Calculated properties

Calculations on Y$_6$CoPd$_2$ in P2$_1$/c, monoclinic with DFT (r2SCAN) yield a minimum Y–Co interatomic distance of 2.61 Å and a minimum Y–Pd interatomic distance of 2.85 Å.
Calculations on RhPdCuZn in F$\bar{4}$3m, cubic with DFT (r2SCAN) yield a volume-specific absorption cross-section σ$_{abs}$/V of a small sphere in H₂O (400–700 nm) of 16 μm²/μm³ and a volume-specific absorption cross-section σ$_{abs}$/V of a small sphere in H₂O (700–1350 nm) of 5.5 μm²/μm³.
Calculations on Er$_3$Ni$_7$B$_2$ in P6$_3$/mmc, hexagonal with DFT (r2SCAN) yield a 5d orbital population per Er atom (occupied states) of 2.3, an occupied Er 5d band centre relative to E$_F$ of -2.85 eV, a 3d orbital population per Ni atom (occupied states) of 8.8, an occupied Ni 3d band centre relative to E$_F$ of -2.45 eV, a 2p orbital population per B atom (occupied states) of 2.7 and an occupied B 2p band centre relative to E$_F$ of -4.51 eV.
Calculations on Li$_3$DyEr$_2$Te$_6$ in C2/m, monoclinic with r²SCAN+rVV10 shifted to the HSE06 gap yield a long-wavelength index of refraction of 2.76, an ε$_∞$ of 7.63, an optical constant n at 589 nm of 3.12, a Δn(λ → ∞) of 0.136, a birefringence value (Δn) at λ = 589 nm of 0.262 and a photon energy at which the direct absorption coefficient reaches 1 μm⁻¹ of 2.86 eV.